Computed values

IrCl(CO)$_3$ adsorbed on (110)-oriented, Al/Ir-terminated IrAl after prior adsorption of 5.9 CH$_3$ per nm², simulation cell of 1.02 nm² in the surface plane; rev-vdW-DF2; shortest bond from adsorbate Ir to surface Al 2.52 Å; shortest bond from adsorbate Ir to surface Ir 2.80 Å; shortest bond from adsorbate C to surface Ir 1.90 Å; longest Ir-C bond length within the adsorbate 2.30 Å; longest C-O bond length within the adsorbate 1.19 Å; Ir-Cl bond length within the adsorbate 2.35 Å